Simulation summary

formula, symmetry, case, functional, remark, result
IrAlS, Pmn21, -, DD-r2SCANH, -, calculated Eg 1.1 eV
ordered Hg0.5Zn0.5Te, R3m, -, HSE06, -, average volume per atom 32 Å³ per atom
In2Al4P5As, P3m1, on the lattice of Ga2Al4P5As, r2SCAN, -, static dielectric constant ε0 10
SrIrSi, P4/nmm, -, MACE-MPA-0 (machine-learned potential), doubtful: it relaxed to a cell whose proportions differ from the given one's by over 8%, E_f -0.7 eV/atom
Hf2TiS6, P-3m1, -, MACE-MPA-0+D3(BJ) (machine-learned potential), -, minimum optical phonon frequency ω_min at the Γ point (imaginary modes negative) 19.46 cm^-1
Ba10CaLa, I4/mmm, ε_biax = -2% in the (100) plane, MACE-MPA-0 (machine-learned potential), -, average volume per atom 56 Å³ per atom
Li5PTe, P4/mmm, -, AFQMC, -, cohesive energy Ec 2.905 eV/atom
V6Mo3Al2Zn, Immm, -, r2SCAN, -, minimum optical phonon frequency ω_min at the Γ point (imaginary modes negative) 87.04 cm^-1